Simulation summary

CsRb2Np3O12 (space group R-3m) / r2SCAN / m_e* (DOS): 17 m_0 / effective density of states in the conduction band at room temperature: 1.8e+21 cm^-3 / energy separation to the next conduction band: 0.01 eV / hole effective mass m_p*: 5.1 m_0 / DOS effective mass m*_DOS (holes): 4.7 m_0 / valence band effective density of states N_v at room temperature: 2.6e+20 cm^-3